Calculated properties

crystal & space group & system & functional & remark & result \\
\hline
α-cristobalite SiO2(101) with 4.9 single silanols per nm² & - & C atom (in C12H14O3Y; bonded to H, O and 2 C) of the adsorbed product of the step O-Y(MeCp)2* + O3 → O-Y(MeCp)(MeCpO3)* (earlier: Y(MeCp)3 binds at O-H and loses MeCp as MeCpH), coverage 0.61 per nm² & HSE06 ΔSCF on r²SCAN+rVV10 geometries & its lab check passed, but had no case like this; the product may have lower forms & C 1s BE (vs. E_vac of the adsorbate-free surface, one-point calibration to experiment) 291.83 eV \\
α-Al2O3 & - & Ir_i center, charge -2, spin 1/2, about C1 symmetry, nucleus: Al with 4 O at 1.76 to 1.90 Å and 1 Ir at 2.25 Å, 2.25 Å from the atom with the most spin & PBEsol on HSE06 geometries & a lower, rearranged state exists; the isotropic part lacks core polarization & ²⁷Al isotropic hyperfine coupling constant -2.30 MHz; ²⁷Al anisotropic hyperfine constant b (A∥ = a + 2b) 1.28 MHz \\
clean Ir(100) surface after uptake of 10.2 Br atoms/nm² & - & removal of one surface atom as IrBr3(g), 1.18 nm² cell & r²SCAN+rVV10 & not checked against measurements; an upper bound & ΔE_removal at the most favorable site found, with any ligands drawn from the surface 3.42 eV \\
Ir diffusion along the (10-11)[1-210] symmetric tilt grain boundary in hcp Ru & - & - & PBEsol & the same calculation in r2SCAN missed its lab check & substitutional iridium energy relative to the most stable iridium state there 0.00 eV; energy of the Ir_Ru–V_Ru pair relative to the most stable Ir state there 2.06 eV \\
TiN(111) with a complete O monolayer at the would-be N positions and 1/3 ML of H bound to O & - & surface O atom (bonded to 3 Ti, and to In of the adsorbate; level with the adsorbate-free surface's top heavy atom; one of 2 alike) beside the adsorbed product of the step O-H* + InMe3 → O-InMe2* + CH4, coverage 1.08 per nm² & r²SCAN ΔSCF on r²SCAN+rVV10 geometries & its lab check passed, but had no case like this; an idealized termination; the product may have lower forms & O 1s binding energy (referenced to the Fermi level, calibrated to one measured line) 530.56 eV \\
hexagonal La2O3 & #164 & Ru_La center & r²SCAN with HSE06 band edges & a further charge may be stable & q_max (stable charge states) 3 e \\
SiClI3 on Co/Si-terminated CoSi2(110) & - & - & detailed balance with unit sticking on optB88-vdW//rev-vdW-DF2 & the same calculation in rev-vdW-DF2 missed its lab check on binding energies & log10 k_des (s⁻¹) at 200 °C 5.1; log10 k_des (s⁻¹) at 300 °C 7.2; log10 k_des (s⁻¹) at 400 °C 8.6 \\
hydroxylated monoclinic HfO2(-111) surface with terminal and bridging OH densities of 2.3 and 2.3 nm⁻², respectively & - & reaction O-Zr(C5H5)(NMe2)2* + H2O → O-Zr(C5H5)(NMe2)(OH)* + HNMe2 (co-reactant's ligand exchange; following O-H* + ZrCp(NMe2)3 → O-Zr(C5H5)(NMe2)2* + HNMe2; the grafted Zr is bonded to two O of the surface), 1.31 nm² cell & r²SCAN+rVV10 & - & zero-point vibrational energy (ZPVE) correction to the barrier height, measured from the adsorbed state -0.08 eV; zero-point energy correction to the transition-state energy relative to the separated reactants 0.05 eV; ΔE_ZPE of adsorption, prior to reaction 0.13 eV; change in the reaction energy on including ZPE, for separated reactants going to separated products 0.05 eV \\
amorphous Na2Si2O5 network & - & one triplet O2 molecule, at one cell's bottleneck, centred 0.59 Å from the nearest atom of the undisturbed glass, closest contact O to O 2.21 Å & r²SCAN on r²SCAN+rVV10 geometries & not checked against measurements; a learned potential made the glass; bonds of the glass change; the search can miss sites where the gas takes an electron or reacts; a lower path may be missing & permeation barrier (highest point on the lowest-barrier path through the glass, relative to the free gas) 1.52 eV; percolation barrier for diffusion through the glass, measured from the deepest site 1.29 eV \\
reaction Mo((CH3)3CN)2(N(CH3)2)2* → Mo(CH3C(CH2)(CH3)N)((CH3)3CN)(N(CH3)2)2* + H* on Si-terminated tetragonal MoSi2(112) precovered with 4.8 H per nm² & - & 1.65 nm² cell & rev-vdW-DF2 & - & breaking C-H bond distance at the TS 1.57 Å; ν_imag of the transition state (magnitude, slab frozen) 1327 cm-1; q_Bader(ads) at the TS -1.16 e; zero-point vibrational energy correction to the forward reaction barrier -0.20 eV \\
GaN & - & (Fe_Ga + F_i) complex, net spin 3 μB at charge +1 and 4 μB at charge 0, in a metastable form at charge 0 & HISS & the same atoms are lower as another defect; may be a broken-symmetry spin state; the pair isn't bound at some charges; such values missed their lab check & PL FWHM (0 K, electron capture, initial charge +1) 0.47 eV \\
protolytic elimination of HF from Zr(OH)2F2 + H2O to form Zr(OH)3F in the gas phase & - & - & collision-limit rate theory on PBE0-D3(BJ)//ωB97X-D3(BJ) & the same calculation in ωB97M-V missed its lab check on rates; no saddle was found, and the real rate may be far lower & upper bound on log10(k_∞/cm³ molecule⁻¹ s⁻¹) at 100 °C -16.4; upper bound on log10(k_∞/cm³ molecule⁻¹ s⁻¹) at 200 °C -14.8; upper bound on log10(k_∞/cm³ molecule⁻¹ s⁻¹) at 300 °C -13.7; upper bound on log10(k_∞/cm³ molecule⁻¹ s⁻¹) at 400 °C -13.0 \\
OH-terminated amorphous InGaZnO4 (6.9 OH nm⁻²) & - & band of the bend of OH bonded to Ga and In (the lower in wavenumber of 2 such; one mode per cell) at the reacting site after the step O-GaMe2* + H2O → O-GaMe(OH)* + CH4 (earlier: GaMe3 binds at O-H and loses Me as CH4), 1.2 nm² cell & rev-vdW-DF2 & such values missed their lab check in r2SCAN+rVV10; one small patch, and a learned potential made the glass; the product may have lower forms & harm. freq. 789 cm-1 \\
AlN & - & (O_N + Zr_Al) complex, in its lowest form at each charge & HSE06 & the spin is unsure; not checked against measurements & ε(+1/0) − E_VBM at ΔV/V = -1.5% (hydrostatic) 4.445 eV; ε(+1/0) − E_VBM at ΔV/V = +1.5% (hydrostatic) 4.411 eV; thermodynamic transition level ε(+1/0) relative to the valence band maximum under -2% biaxial strain in the (001) plane 4.617 eV; thermodynamic transition level ε(+1/0) relative to the valence band maximum under +2% biaxial strain in the (001) plane 4.232 eV; Fermi level above E_V at which the stable charge state changes between +1 and 0, for the lowest-energy defect orientation at -1% strain under uniaxial stress along [100] 4.438 eV; Fermi level above E_V at which the stable charge state changes between +1 and 0, for the lowest-energy defect orientation at +1% strain under uniaxial stress along [100] 4.380 eV \\
the reaction Al(N(CH3)2)3* → Al(N(CH3)2)2* + N(CH3)2* on Al/Sc-terminated Al3Sc(111) precovered with 15.3 Al per nm² & - & 2.03 nm² cell & optB88-vdW//rev-vdW-DF2 & the same calculation in rev-vdW-DF2 missed its lab check on clean surfaces' barriers; the surface itself rearranges; the layer rearranges into a higher form than its reference, and a lower one may exist & activation barrier relative to the adsorbed reactant 0.88 eV; energy of the activated complex relative to the reactant in the gas phase -1.93 eV; transition-state destabilization relative to the clean surface, both energies referenced to the gas (positive = less stable) -0.34 eV \\
Hf on Si's site near the interface of monoclinic HfO2(001) on amorphous SiO2 & - & 2.6 Å into the amorphous SiO2 from interface 2, at a site bonded to 4 O, Fermi level at the VBM of monoclinic HfO2, against hcp Hf and Si & HISS & one site in one model; includes a wider rearrangement of the stack; its depth differs with its charge; a hybrid's energy for a metal is a doubtful reference; not checked against measurements & E^f (q = +2) -4.63 eV \\
reaction HfF* → Hf* + F* on the Hf/N-terminated HfN(100) surface & - & - & RPBE//rev-vdW-DF2 & this method puts whole depositions too far uphill & reaction energy at infinite separation of the adsorbed species 0.71 eV \\
3C-SiC(001)-2×1, otherwise covered with H & - & reaction PH3(g) → PH2* + H* (dissociative adsorption) at the two atoms of one dimer (bare Si and bare Si), 1.52 nm² cell & transition-state theory on rev-vdW-DF2//r²SCAN+rVV10 & r2SCAN+rVV10 missed its lab check on barriers & lg(r/s⁻¹) per free surface site, gas → TS, 1 Torr, 1100 °C 4.3; lg(r/s⁻¹) per free surface site, gas → TS, 1 Torr, 1350 °C 4.0; lg(r/s⁻¹) per free surface site, gas → TS, 1 Torr, 1600 °C 3.9; log10 of the rate coefficient in s⁻¹ for crossing the barrier out of the adsorbed state at 1100 °C 11.5; log10 of the rate coefficient in s⁻¹ for crossing the barrier out of the adsorbed state at 1350 °C 11.6; log10 of the rate coefficient in s⁻¹ for crossing the barrier out of the adsorbed state at 1600 °C 11.8 \\
shorted capacitor of wurtzite Al0.67Sc0.33N (0001) on Al(111) and under Ru(0001) & - & 8 cation planes thick, ordered alloy with zigzag chains of the rarer cation, fcc Al and hcp Ru strained to fit the film, abrupt single-domain model, polarized toward the top interface, planes counted from the interface that the polarization points away from & r²SCAN+rVV10 & not checked against measurements; an electrode reconstructed & average Bader charge of the cations in cation plane 1 2.22 e; average Bader charge of the cations in cation plane 2 2.23 e; average Bader charge of the cations in cation plane 3 2.22 e; average Bader charge of the cations in cation plane 4 2.23 e; average Bader charge of the cations in cation plane 5 2.23 e; average Bader charge of the cations in cation plane 6 2.23 e \\
WSe2 & #194 & 2H polytype, in tension along [10-10], other stresses relaxed & r²SCAN+rVV10 & - & transverse strain ε_⊥ orthogonal to [-12-10] and the load under an applied tensile strain of 30% -5.0 %; transverse strain ε_⊥ orthogonal to [-12-10] and the load under an applied tensile strain of 32.5% -4.9 % \\
H diffusion along the coincidence interface of Ir(111) with N-terminated TiN(111) & - & matched at 16:13 surface cells, rotated by 13.9°, TiN strained by 0.8% and 0.8% & PBEsol & the same calculation in r2SCAN missed its lab check; an idealized interface & activation energy for diffusion along [-101] (including any defect formation energy) 0.97 eV; activation energy for diffusion along [1-21] (including any defect formation energy) 0.97 eV; change in diffusion activation energy from bulk to boundary (direction of lowest activation energy) 0.54 eV; activation energy of the triple product sδD_gb minus that of bulk diffusion (easiest direction) -0.55 eV \\
amorphous GaZnO_x (Ga/Zn = 1/1) & - & O atom (neighbours Ga at 1.92 Å (which has 4 O), Zn at 2.00 Å (4 O), Zn at 2.01 Å (4 O), Zn at 2.15 Å (4 O); 3.04 Å from the defect) at an O vacancy (charge 0; the missing O was bonded to 2 Ga and 1 Zn; nearest metals Ga at 1.7 Å, Zn at 1.9 Å, Ga at 2.9 Å, Ga at 3.0 Å and Ga at 3.6 Å) & r²SCAN with half a core hole & such values missed their lab check; a learned potential made the glass; includes a lasting rearrangement of the glass & O K-edge absorption onset shift relative to the same atom without the defect 0.96 eV; O K-edge absorption centroid shift relative to the same atom without the defect 0.14 eV \\
the gas-phase dissociation PMe2(OiPr) → PMe(OiPr) + CH3 & - & - & CCSD(T)//ωB97X-D3(BJ) & not checked against measurements & dissociation energy at 0 K 3.02 eV \\
Sn2 adsorbed on single-layer 1T-HfS2 & - & lowest form found, unreacted with the surface & rev-vdW-DF2 & the same calculation in r2SCAN+rVV10 missed its lab check; the program warned about an electronic state & E_b/n relative to isolated gas-phase atoms (positive = bound) 2.23 eV \\
cristobalite-like GeSe2 & #122 & Pd_Ge center, in the growth that favours it most, with chemical potentials relative to the elements of -0.69 eV for Pd and -0.63 eV for Ge & r²SCAN+rVV10 with HSE06 band edges & not checked against measurements & E_f(q = +1, E_F = E_VBM) 1.79 eV; E_f(q = 0, E_F = E_VBM) 2.05 eV; E_f(q = -1, E_F = E_VBM) 2.96 eV; E_f(q = -2, E_F = E_VBM) 4.59 eV; E_f(q = -3, E_F = E_VBM) 6.79 eV; formation energy (E_F = E_g/2) 1.78 eV \\
amorphous form of Ga2O3 & - & Ga atom (bonded to 4 O; 3.55 Å from the defect) at an O vacancy (charge +2; the missing O was bonded to 3 Ga; nearest metals Ga at 1.7 Å, Ga at 2.1 Å, Ga at 2.8 Å, Ga at 3.1 Å and Ga at 3.6 Å) & r2SCAN & not checked against measurements; a learned potential made the glass; includes a lasting rearrangement of the glass; without the cell's charged background, about 0.2 eV higher per unit of positive charge; with the core hole its sign may differ & Ga 1s BE shift (initial state only) vs. mean Ga BE of the defect-free film 1.17 eV; initial-state contribution to the Ga 1s binding energy shift, referenced to the same atom with no defect present 0.58 eV \\
ZnMgO2 & #26 & Ag_Mg center, an ordered alloy, with the pure elements as reservoirs & rev-vdW-DF2 with HSE06 band edges & not checked against measurements & formation energy (E_F = E_g/2) 6.66 eV; preferred defect charge q with the electron chemical potential at mid-gap 0.00 e \\
zinc-blende AlAs & F-43m & Al on As's site, net spin 0 μB at charge +4 and 1 μB at charge +3 & HISS + one-dimensional multiphonon theory with HSE06 coupling & one charge is never the lowest (negative U); the repulsion is overstated; such values missed their lab check badly, and real capture can be far faster & direct multiphonon hole capture cross-section at 300 K, charge state +3 1.5e-19 cm² \\
V_O defect in the interface region of a-Y2O3 on a-SiO2 & - & 2.7 Å into the amorphous Y2O3 from interface 1, at a site bonded to 4 Y & HSE06 & one site in one model; the defect moves or rebonds away from this site; a lower structure may be missing; this method missed its lab check; includes rebonding & ΔQ between the relaxed geometries of charge states +2 and 0 18.2 amu^½ Å \\
bare molybdenum (110) substrate & - & band of the rock of CH3 bonded to three Mo (the higher in wavenumber of 2 such; one mode per cell) at the reacting site before the step Me* → CH2* + H* (earlier: Me is adsorbed alone), 1.1 nm² cell & r²SCAN+rVV10 & such values missed their lab check in r2SCAN+rVV10 & harm. freq. 594 cm-1; harmonic wavenumber after deuteration (H → D) 444 cm-1 \\
adsorbate-free In0.5Ga0.5As(110) & - & etch step *GaCl + HCl(g) → *GaCl-Cl + H (on 1 As), where Cl is shared with In (HCl splitting its H-Cl bond; once the site has reacted with 1 HCl), 1.46 nm² cell & r²SCAN+rVV10 & its k-points omit Γ, so the gap may be too wide; the alloy is an ordered stand-in & highest occupied level of the slab relative to the vacuum level before reaction -5.61 eV; slab conduction band minimum (CBM) including surface states, relative to vacuum, before reaction -3.96 eV \\
Ge & - & (P_Ge + V_Ge) complex, net spin 0 μB at charge -1 and 1 μB at charge -2 & HISS & the spin is unsure; such values missed their lab check & PL FWHM (0 K, electron capture, initial charge -1) 0.09 eV; photoluminescence linewidth at 0 K for recombination of a valence-band hole with the defect in charge state -2 0.06 eV \\